Computed values

Within RPBE//r2SCAN+rVV10, the etch step (*O)2SiF(OH) + HCl(g) → (*O)2SiClF + H2O(g) (HCl replacing OH) on α-quartz SiO2(0001) with a geminal silanol density of 9.7 nm⁻² (simulation cell of 1.44 nm²) (remark: r2SCAN+rVV10 missed its lab check on barriers) is found to have an activation barrier (from the adsorbed state) of 1.48 eV, a transition-state energy (relative to the separated reactants) of 1.47 eV, a reverse barrier (from the adsorbed products) of 0.95 eV and an overall barrier (largest rise from any state to a later one, desorption included) of 1.51 eV.
Within HSE06, a gallium–oxygen divacancy in InGaZnO4 [P2/m] (Ga and Zn ordered in rows, charge 0, spin 1/2, on the O site with 2 Ga and 2 Zn at a mean 1.99 Å, about C1 symmetry, nucleus: O with 3 In at 2.10 to 2.11 Å, 3.1 Å from the atom with the most spin) is found to have a net p spin on the atom (in its PAW sphere) of 0.023 electrons.